Calculated properties

NiGaAm3S7 [P63] | r2SCAN meta-GGA | EFG tensor eigenvalue V_zz for Ni: 1.41 ×10²¹ V/m² | EFG asymmetry parameter η at the Ni site: 0.00 | magnitude of the Ni quadrupole coupling constant: 5.54 MHz | highest zero-field quadrupole resonance frequency of the Ni nuclei: 2.77 MHz | EFG tensor eigenvalue V_zz for Ga: 1.02 ×10²¹ V/m² | EFG asymmetry parameter η at the Ga site: 0.00
Rb₃EuV₂O₈ [#164] | r2SCAN meta-GGA | EFG tensor eigenvalue V_zz for V: -1.90 ×10²¹ V/m² | EFG asymmetry parameter η at the V site: 0.00 | magnitude of the V quadrupole coupling constant: 2.39 MHz | highest zero-field quadrupole resonance frequency of the V nuclei: 0.512 MHz
Ac₂AgO₄ [#139] | r2SCAN meta-GGA | EFG tensor eigenvalue V_zz for Ag: 10.8 ×10²¹ V/m² | EFG asymmetry parameter η at the Ag site: 0.00 | EFG tensor eigenvalue V_zz for Ac: 4.78 ×10²¹ V/m² | EFG asymmetry parameter η at the Ac site: 0.00
La₂FeAuN [#123] | r2SCAN meta-GGA | EFG tensor eigenvalue V_zz for La: -20.5 ×10²¹ V/m² | EFG asymmetry parameter η at the La site: 0.30 | magnitude of the La quadrupole coupling constant: 102 MHz | highest zero-field quadrupole resonance frequency of the La nuclei: 21.7 MHz | EFG tensor eigenvalue V_zz for Fe: -6.81 ×10²¹ V/m² | EFG asymmetry parameter η at the Fe site: 0.05